Computed values

At the r2SCAN level, an O atom (bonded to 2 In and 1 Zn; 3.51 Å from the defect) at interstitial H (charge +1; as a hydroxyl; nearest metals Ga at 2.3 Å, Zn at 2.4 Å, Ga at 2.5 Å, Zn at 2.7 Å and Ga at 2.9 Å) in amorphous In-Ga-Zn oxide (In:Ga:Zn = 1:2:1) (remark: not checked against measurements; a learned potential made the glass; without the cell's charged background, about 0.2 eV higher per unit of positive charge; with the core hole its sign may differ) shows an initial-state O 1s binding-energy shift (relative to its element's mean in the defect-free film) of -0.23 eV and an initial-state O 1s binding-energy shift (relative to the same atom without the defect) of 0.04 eV.
At the r2SCAN level, an In atom (bonded to 6 O; 3.32 Å from the defect) at interstitial H (charge -1; as H on metal; nearest metals In at 1.8 Å, Zn at 2.2 Å, Zn at 2.5 Å, Zn at 3.2 Å and In at 3.3 Å) in amorphous oxide with a metal composition of In:Ga:Zn = 5:1:6 (remark: such values missed their lab check, which had only other elements; a learned potential made the glass; usually not the lowest form at this charge) shows a quadrupole coupling C_Q of ¹¹⁵In of 166 MHz and a field-gradient asymmetry η of 0.82.
At the rev-vdW-DF2 level, TaH2(NH3)Cp2 adsorbed on N-terminated ε-TaN(10-11) (remark: this method missed its lab check) shows a formation energy (against Ta(s), CH4(g), NH3(g) and H2(g)) of 6.77 eV.
At the r²SCAN on r²SCAN+rVV10 geometries level, the reaction As-Se + H2O → As-OH + H-Se of one molecule with one As-Se bond in As2Se3 with an amorphous structure (a single typical 2.43 Å bond between the attacked As (bound to 3 Se) and the leaving Se (bound to 2 As, bond angle 98°)) (remark: the same calculation in r2SCAN+rVV10 missed its lab check on reaction energies; a learned potential made the glass) shows a reaction energy (from the free gas and the empty glass, negative if favourable) of 0.90 eV.
According to r2SCAN, B substituting for Si at the (101) twin boundary in MnP-type NiSi (substituting on the most compressed Si site, one solute atom per 1.01 nm²) (remark: not checked against measurements) has a segregation energy from a substitutional site in bulk NiSi (negative if bound) of -0.17 eV.
At the HSE06 on r²SCAN geometries level, an O atom (bonded to 2 In and 1 Ga; 1.82 Å from the defect) at interstitial H (charge -1; as a hydroxyl; nearest metals In at 2.4 Å, In at 2.5 Å, Ga at 2.6 Å, Zn at 2.7 Å and Zn at 2.8 Å) in amorphous In-Ga-Zn oxide (In:Ga:Zn = 3:1:2) (remark: such values missed their lab check; a learned potential made the glass; metals trap two of the electrons, and in HSE06 such forms are almost never as stable as charge +1) shows a quadrupole coupling C_Q of ¹⁷O of 5.29 MHz.
At the CCSD(T)//PBE0-D3(BJ) level, the gas-phase reaction Fe(CO)4(NH3) → Fe(CO)3(NH3) + CO (remark: a ground state's spin is unsure; the program warned about an electronic state; a large T1 diagnostic) shows a bond dissociation enthalpy at 298 K of 132.3 kJ/mol.
According to unimolecular rate theory on PBE0-D3(BJ), gaseous Ru(acac)2(CO)2 (10 Pa in 100 Pa of N2, acac: acetylacetonate) (remark: the same calculation in ωB97M-V missed its lab check on main-group rates) has a log10 of an upper bound on the total one-step unimolecular decomposition rate in s⁻¹ (100 °C) of -6.3, a log10 of an upper bound on the total one-step unimolecular decomposition rate in s⁻¹ (200 °C) of -1.2, a log10 of an upper bound on the total one-step unimolecular decomposition rate in s⁻¹ (300 °C) of 2.2, a log10 of an upper bound on the total one-step unimolecular decomposition rate in s⁻¹ (400 °C) of 4.5 and a temperature at which an upper bound on the total one-step unimolecular decomposition rate reaches 0.01 s⁻¹ of 180 °C.
At the harmonic transition-state theory on optB88-vdW//rev-vdW-DF2 level, the conversion of adsorbed NH2 and adsorbed oxygen into adsorbed NH and adsorbed OH on Al/Ni-terminated NiAl(110) (remark: the same calculation in rev-vdW-DF2 missed its lab check on barriers) shows a log10 of the backward rate constant in s⁻¹ (300 °C, per site at unit coverages) of 5.6.
At the rev-vdW-DF2 level, the reaction MoCp(CO)(NO)* → MoCp(CO)* + NO* on Mo(110) (remark: this method missed its lab check; an earlier saddle may be higher) shows an activation barrier from the adsorbed reactant of 0.90 eV.
According to r²SCAN (VASP), Ge substituting for C at the (0001) triple Shockley-type stacking fault, (5,3) in Zhdanov notation, in silicon carbide (space group P63mc, hexagonal) (4H polytype, Zhdanov stacking sequence running towards the silicon face, in the 0 charge state) has a relaxation volume (far from the fault) of 16.6 Å³.
According to ωB97M-V//ωB97X-D3(BJ), the gas-phase dissociative electron attachment e⁻ + Ge(OH)(dmap) → Ge(dmap) + OH⁻ (dmap: 1-dimethylamino-2-propoxo) (remark: not checked against measurements) has a thermochemical threshold energy at 0 K of 2.72 eV.
At the binary-encounter-Bethe (BEB) theory on Hartree-Fock orbitals with an ωB97M-V threshold level, gaseous FeCpMe(CO) (name: carbonyl(cyclopentadienyl)(methyl)iron) (remark: not checked against measurements; Hartree-Fock's electronic state may differ from DFT's) shows a peak total electron-impact ionization cross section of 18.8 Å² and an electron energy at the peak of the ionization cross section of 82 eV.
According to r²SCAN+rVV10, Pb-doped orthorhombic Pbcn HfO2 with 3.12% of cation sites doped and charge-compensating O vacancies on 1.56% of O sites (unstressed, disorder represented by a single Hf31PbO63 quasirandom cell) (remark: not checked against measurements) has an energy relative to the polar Pca21 phase of 71.4 meV per formula unit.
At the PBEsol level, polar orthorhombic (Pca21) HfO2 with Ca on 3.12% of the cation sites and compensating vacancies on 1.56% of the O sites ((111) film at 0% biaxial strain, one quasi-random Hf31CaO63 cell, uniform polarization reversal through the tetragonal structure) (remark: the same calculation in r2SCAN+rVV10 missed its lab check; real films switch at far lower fields) shows an intrinsic coercive field from the path's steepest slope (forward) of 14.7 MV/cm and an intrinsic coercive field from the path's steepest slope (backward) of 12.2 MV/cm.
At the rev-vdW-DF2//r²SCAN+rVV10 level, CoCp(CO)2 adsorbed on bare α-Al2O3(0001) (adsorbed without dissociation, 0.73/nm²) (remark: not checked against measurements) shows an adsorption energy (negative if bound) of -1.38 eV.
According to r2SCAN, a Ga atom (bonded to 4 O; 3.25 Å from the defect) at an O vacancy holding one H (charge -1; as H on metal; the missing O was bonded to 2 In and 1 Ga; nearest metals Ga at 1.7 Å, In at 1.9 Å, Ga at 3.3 Å, Zn at 3.6 Å and In at 3.7 Å) in low-density a-InGaZnO4 (ρ = 4.75 g/cm³) (remark: not checked against measurements; a learned potential made the glass; it may ionize in a larger cell; metals trap two of the electrons, and in HSE06 such forms are almost never as stable as charge +1; without the cell's charged background, about 0.2 eV higher per unit of positive charge; with the core hole its sign may differ) has an initial-state Ga 1s binding-energy shift (relative to its element's mean in the defect-free film) of -0.13 eV and an initial-state Ga 1s binding-energy shift (relative to the same atom without the defect) of 0.00 eV.
At the transition-state theory on r²SCAN+rVV10 level, the reaction SiH3CH3(g) + H* → SiH2CH3* + H2(g) (exchange with a surface group; the two bonds swap partners) at a surface Ge atom next to Ge on H-terminated Si(001)-(2×1) (slab area 2.36 nm² per cell) (remark: not checked against measurements) shows a log10 of the rate of crossing the barrier in s⁻¹ (from the gas at 1 Torr, per free site, 400 °C) of -10.8, a log10 of the rate of crossing the barrier in s⁻¹ (from the gas at 1 Torr, per free site, 600 °C) of -7.5, a log10 of the rate of crossing the barrier in s⁻¹ (from the gas at 1 Torr, per free site, 800 °C) of -5.4, a log10 of the rate of crossing the barrier in s⁻¹ (from the gas at 1 Torr, per free site, 1000 °C) of -3.9 and a log10 of the rate constant of crossing the barrier in s⁻¹ (from the adsorbed state, 400 °C) of -2.3.
At the r²SCAN+rVV10 level, polar o-ZrO2 with 3.12% of the cations replaced by Ba and 1.56% of the O sites left vacant as compensation ((001) thin film under 0% epitaxial strain, equal biaxial, one Zr31BaO63 SQS supercell, single-domain, Cartesian 1 along the longest lattice vector of the polar cell, 3 along +P with fluorite as the zero of polarization) shows a clamped-ion piezoelectric constant e33 of 0.61 C/m², an internal-strain part of the piezoelectric constant e33 of -2.22 C/m² and a clamped-ion elastic constant C33 of 407 GPa.
At the r²SCAN+rVV10 level, Ti_6 on single-layer WS2 (unreacted with the surface) (remark: this method missed its lab check; rests on an intact structure that is metastable against reacting with the surface) shows an energy of the heaped or upright form less the flat-lying form of -0.32 eV.
According to harmonic transition-state theory on rev-vdW-DF2, the reaction MoO2Cl2* + SiH3* → MoO2Cl* + SiH3Cl* on Si-terminated Mo5Si3(110) (remark: this method missed its lab check on barriers) has a log10 of the forward rate constant in s⁻¹ (200 °C, per site at unit coverages) of 0.0, a log10 of the forward rate constant in s⁻¹ (300 °C, per site at unit coverages) of 2.3, a log10 of the forward rate constant in s⁻¹ (400 °C, per site at unit coverages) of 3.9 and a log10 of the backward rate constant in s⁻¹ (300 °C, per site at unit coverages) of 2.1.
According to r²SCAN+rVV10//rev-vdW-DF2, IrF6 adsorbed on Ir(111) precovered with 15.5 Zn per nm² (1.03 nm² cell) (remark: the same calculation in rev-vdW-DF2 missed its lab check on clean surfaces) has an adsorption energy (negative if bound) of -4.43 eV.
At the r²SCAN+rVV10//rev-vdW-DF2 level, CH3CH2C(O)CHCHCHCH* + O* -> CH3CH2C(O)CHCHCHC* + OH* on Ru (0001) (remark: the same calculation in rev-vdW-DF2 missed its lab check) shows an activation barrier from the separately adsorbed reactants of 1.62 eV.
According to PW6B95-D3(BJ)//ωB97X-D3(BJ), the gas-phase reaction MoOCl4 + Si(NH2)(OSiH3)3 → Mo(NHSi(OSiH3)3)(OH)Cl4 (second reactant: a molecular model of an amino group on oxide; surface modeled: silicon oxynitride) (remark: not checked against measurements) has a reaction enthalpy at 298 K of 43.1 kJ/mol.